## Ca<sub>2</sub>MnBr<sub>6</sub>, point defect S<sub>Br</sub> (next to 2 Ca and 1 Mn) in a sheet, 1 of 18 replaced
PBEsol results
remark: doubtful
ionization potential (IP): 6.18 eV

## (100)-oriented orthorhombic MgHg<sub>4</sub>SeTe<sub>4</sub> surface (Imm2), d<sub>slab</sub> = 6.8 Å
PBEsol results
ionization potential (IP): 4.91 eV